Simulation summary

When the reaction C5H4N* + H2 → pyridine + H* at a full inhibitor layer of pyridine (bound by pyridine → C5H4N* + ½ H2; 4.2 per nm²) on clean Pt(111) (1.67 nm² cell, gas at 10 Pa) is calculated with transition-state theory on r2SCAN+rVV10 (remark: this method missed its lab check on layers' densities and losses; the loss may only thin the layer), the lg(r_net / s⁻¹) per site, competing pathways excluded, T = 150 °C is -2.0, the lg(r_net / s⁻¹) per site, competing pathways excluded, T = 250 °C is -0.5, the lg(r_net / s⁻¹) per site, competing pathways excluded, T = 350 °C is 0.2 and the lg(r_net / s⁻¹) per site, competing pathways excluded, T = 450 °C is 0.7. When tetrakis(dimethylamido)hafnium adsorbed on H-passivated Ge(100)-2×1 with each dimer atom bonded to one H (1.28 nm² cell) is calculated with r2SCAN+rVV10 (remark: not checked against measurements), the energy change on adsorption of the intact molecule (negative if bound) is -0.70 eV. When H2 adsorbed on disordered RuO2 layer on Ru(0001), with 3.8 OH per nm² (a model of ruthenium's native oxide), carrying the product of O-H* + MoOF4 → O-MoOF3* + HF (1.57 nm² cell) is calculated with r2SCAN+rVV10 (remark: not checked against measurements; one patch of a glass that a learned potential made), the energy change on adsorption of the intact molecule (negative if bound) is -0.11 eV. We ran transition-state theory on r2SCAN+rVV10 on MoCl5 adsorbed on β-Si3N4(0001) terminated with 6.0 Cl/nm² and 6.0 NH/nm² (1.50 nm² cell, gas at 10 Pa) (remark: not checked against measurements) and found that its lg θeq for molecular adsorption at 250 °C, with no reactions considered is -9.8. When the reaction Ru(tmm)(CO)3 → Ru(tmm)(CO)2* + CO* (Ru(tmm)(CO)3 = tricarbonyl(trimethylenemethane)ruthenium) at a full inhibitor layer of butylsilane (bound by SiH3(nBu) → SiC4H11* + ½ H2; 5.6 per nm²), less one molecule per cell, on clean (100) surface of TiN (1.78 nm² cell, gas at 10 Pa) is calculated with transition-state theory on r2SCAN+rVV10 (remark: not checked against measurements; a by-product's leaving isn't counted; an unconfirmed saddle; the product can fall back, so it assumes a further step that takes 1 s; with estimated vibrations), the lg(r_net / s⁻¹) per site, competing pathways excluded, T = 150 °C is -28.3, the lg(r_net / s⁻¹) per site, competing pathways excluded, T = 250 °C is -25.5 and the lg(r_net / s⁻¹) per site, competing pathways excluded, T = 350 °C is -23.5. When the reaction Ru(tmm)(CO)3 → Ru(tmm)(CO)2* + CO* (Ru(tmm)(CO)3 = tricarbonyl(trimethylenemethane)ruthenium) at a full inhibitor layer of 1,2,4-triazole (bound by triazole → C2H2N3* + ½ H2; 5.4 per nm²) on clean Cu(111) (1.48 nm² cell) is calculated with rev-vdW-DF2//r2SCAN+rVV10 (remark: not checked against measurements; a spectator ligand has slipped on or left its metal; the inhibitors move aside, over an unknown barrier), the ETS relative to the separated reactants is 1.94 eV, the ETS − EIS, with the adsorbed state as initial state (IS) is 2.35 eV and the shift of the transition-state energy by the inhibitor, inhibited less uninhibited surface, each at its best site is 1.99 eV. We ran transition-state theory on HSE06-D3(BJ)//r2SCAN+rVV10 (no better than guessing on published processes) on the initial uptake of (1,3-cyclohexadiene)(p-cymene)ruthenium with no inhibitor on Cu2O(100) with 5.6 bridging OH per nm² (a model of copper's native oxide) versus amorphous SiO2 with 4.1 OH per nm² (precursor at 10 Pa) (remark: r2SCAN+rVV10 missed its lab check on sticking probabilities; first steps on ideal surfaces, not a film's selectivity; one patch of a glass that a learned potential made; the limits are for a further step that takes 1 s or no time; the slab has a lower form; this approach missed its lab check on selectivity; uptake on SiO2 may be too low; uptake on oxidised Cu is rough) and found that its lower bound on log₁₀(r_Cu,ox/r_SiO2) for oxidized Cu at 150 °C is -7.6, its lower bound on log₁₀(r_Cu,ox/r_SiO2) for oxidized Cu at 250 °C is -6.0, its lower bound on log₁₀(r_Cu,ox/r_SiO2) for oxidized Cu at 350 °C is -4.8, its upper limit of lg(R_Cu,ox/R_SiO2) at T = 250 °C is 2.4 and its upper limit of lg(R_Cu,ox/R_SiO2) at T = 350 °C is 4.3. We ran transition-state theory on optB88-vdW//r2SCAN+rVV10 on (cyclopentadienyl)tris(dimethylamido)hafnium adsorbed on a full inhibitor layer of (dimethylamino)dimethyl(octyl)silane (bound by SiMe2(nOct)(NMe2) + H* → SiC10H23* + C2H7N; 2.8 per nm²), less one molecule per cell, on OH-terminated amorphous SiO2 (4.1 OH nm⁻²) (1.45 nm² cell, gas at 10 Pa) (remark: not checked against measurements; a better pose may have been missed; one patch of a glass that a learned potential made; the reference layer relaxed to a lower form; the slab has a lower form; with estimated vibrations) and found that its lg θeq for molecular adsorption at 250 °C, with no reactions considered is -4.4. We ran transition-state theory on r2SCAN+rVV10 on the reaction Hf(MeCp)2Me(OMe) → C14H19HfO* + H* (by C-H scission; Hf(MeCp)2Me(OMe) = methoxo(methyl)bis(methylcyclopentadienyl)hafnium) on clean Ru(0001) (1.01 nm² cell, gas at 10 Pa) (remark: this method missed its lab check on sticking probabilities; crowded by its periodic images; other bonds change too; the adsorbed molecule has a nearly broken bond) and found that its lg(r_net / s⁻¹) per site, competing pathways excluded, T = 150 °C is 4.1, its lg(r_net / s⁻¹) per site, competing pathways excluded, T = 250 °C is 4.1, its lg(r_net / s⁻¹) per site, competing pathways excluded, T = 350 °C is 4.0 and its lg(r_net / s⁻¹) per site, competing pathways excluded, T = 450 °C is 4.0. When the reaction O-H* + Hf(NMe2)4 → O-Hf(NMe2)3* + HNMe2 (Hf(NMe2)4 = tetrakis(dimethylamido)hafnium) at a full inhibitor layer of (dimethylamino)trimethylsilane (bound by SiMe3(NMe2) + H* → SiC3H9* + C2H7N; 3.1 per nm²) on hydroxylated monoclinic HfO2(-111), with 2.3 terminal OH and 2.3 bridging OH per nm² (1.31 nm² cell, gas at 10 Pa) is calculated with transition-state theory on HSE06-D3(BJ)//r2SCAN+rVV10 (remark: not checked against measurements; from a constrained structure, not a true saddle; the final products' energy is unknown; with estimated vibrations), the lg(r_net / s⁻¹) per site, competing pathways excluded, T = 150 °C is -54.6, the lg(r_net / s⁻¹) per site, competing pathways excluded, T = 250 °C is -45.9 and the lg(r_net / s⁻¹) per site, competing pathways excluded, T = 350 °C is -39.9. When tetrakis(dimethylamido)hafnium adsorbed on a full inhibitor layer of aniline (bound by aniline + OH* → C6H6N* + H2O; 4.9 per nm²), less one molecule per cell, on hydroxylated (0001) face of hexagonal wurtzite ZnO with OH in bridging positions at 5.6 groups per nm² (1.44 nm² cell) is calculated with transition-state theory on optB88-vdW//r2SCAN+rVV10 (remark: not checked against measurements; the polar slab has an unscreened field; with estimated vibrations), the common logarithm of k_des in s⁻¹ for the molecularly adsorbed species leaving intact at 150 °C is 9.4, the common logarithm of k_des in s⁻¹ for the molecularly adsorbed species leaving intact at 250 °C is 11.3 and the common logarithm of k_des in s⁻¹ for the molecularly adsorbed species leaving intact at 350 °C is 12.5. When isopropoxodimethylaluminium adsorbed on a full inhibitor layer of butanethiol (bound by BuSH → C4H9S* + ½ H2; 6.1 per nm²), less one molecule per cell, on clean W(110) (1.48 nm² cell) is calculated with transition-state theory on r2SCAN+rVV10 (remark: not checked against measurements; the reference layer relaxed to a lower form; with estimated vibrations), the common logarithm of k_des in s⁻¹ for the molecularly adsorbed species leaving intact at 150 °C is 12.0.